orthorhombic ZnGaInO4 [No. 74], neutral zinc-on-indium antisite (ZnIn), 28-atom cell, from the pure elements by GGA-PBEsol -> defect formation enthalpy ΔHf 1.9 eV